Crystal, Case, Theory, Remark, Shortest O–Hf bond [Å], Longest O–Hf bond length [Å], Length of the O-Mo bond to the adsorbed species [Å], Acceptor···H separation in the H bond accepted from O–H [Å]
"aminated monoclinic HfO2(001), with 3.8 bridging NH2 and 3.8 bridging OH per nm²", "surface O atom (bonded to 2 Hf, and to Mo of the adsorbate; accepting an H bond from O; 0.4 Å below the adsorbate-free surface's top heavy atom) beside intact adsorbed MoO2Cl2, coverage 0.95 per nm²", r2SCAN+rVV10, "the surface is metastable, as it has a lower form", 2.09, 2.12, 1.98, 1.70